Calculated properties

HSE06-D3(BJ)//r2SCAN+rVV10 run on hydroxylated rutile SnO2(110), with 4.7 terminal OH and 4.7 bridging OH per nm², full inhibitor layer of butanethiol (bound by BuSH + OH* → C4H9S* + H2O), lateral cell area 1.29 nm², 3.1 molecules per square nanometre (remark: r2SCAN+rVV10 missed its lab check on layers' densities and losses; this layer may not form) finished: mean energy of reaction per molecule = -0.44 eV, reaction energy for returning the most weakly bound molecule to the layer = -0.34 eV
LC-ωPBE-D3(BJ)/SMD//B3LYP-D4 run on splitting of the germanium–oxygen bond in Ge(OH)₃-OH by an F⁻ ion in water, 1 M etchant, 3 more waters treated explicitly, associative channel (remark: this method missed its lab check; in ωB97M-V/SMD it lies below a neighboring minimum, so is no barrier from that side) finished: free energy of the second transition state (2 hydrogen transfers) with respect to the isolated reactants at 25 °C = 72.3 kJ/mol
DFT (r2SCAN) run on rhodium metal (space group Fm-3m), freestanding 1.71-nm-thick (100)-oriented thin film, 9 ML thick finished: electronic density of states at the Fermi energy, N(E_F) = 1.28 states/(eV atom)
PBEsol with a finer k-mesh on r2SCAN+rVV10 geometries run on short-circuited Al/o-Hf₀.₅Zr₀.₅O₂/Al heterostructure (polar Pca2_1 phase, all layers (111)-oriented), thickness = 6 cation planes, ordered alloy configuration, misfit strain applied to the fcc Al electrodes, abrupt interfaces and a single domain assumed, polarization w.r.t. nonpolar cubic fluorite (remark: the same calculation in r2SCAN+rVV10 missed its lab check; includes any change in the interface's bonding) finished: n-type SBH difference between polarization states (away from minus toward the electrode) = -0.09 eV
r2SCAN+rVV10 run on the 180° domain wall on (100) in polar orthorhombic (Pca21) Hf0.5Zr0.5O2, with the tetragonal pattern reversed and the polar layers in register, cations ordered in planes that alternate along c (remark: not checked against measurements) finished: calculated bandgap (of a single domain, on the supercell's k-mesh) = 4.51 eV, calculated bandgap (with the walls, on the supercell's k-mesh) = 4.53 eV, valence band edge relative to the single-domain value = -0.03 eV, conduction band edge relative to a single domain's = -0.01 eV
DFT-PBEsol run on zirconium disilicide (space group Cmcm), disorder due to antisite defects, S_LRO = 0.89, versus 1 for the ordered crystal and 0 for random site occupancy finished: typical d_NN(Zr–Zr) = 3.48 Å, typical shortest Zr–Si distance for each Zr atom = 2.68 Å, typical d_NN(Si–Si) = 2.43 Å
ωB97M-V//PBE0-D3(BJ) run on gaseous Ir(acac)(chd), acac: acetylacetonato, chd: 1,3-cyclohexadiene finished: ground-state spin multiplicity = 1
BEEF-vdW on rev-vdW-DF2 geometries run on bare Au(111), ordered monolayer of the carboxylic acid C19H38O2 (R-COOH → RCOO* + ½ H2, R = octadecyl), 3.92 molecules per nm², 2 per cell (remark: not checked against measurements; without the herringbone reconstruction) finished: per-molecule reaction energy ΔE_r (from the uncoated surface and gaseous reactant, ΔE_r < 0 favorable) = -0.33 eV, work function of the surface without the monolayer = 5.39 eV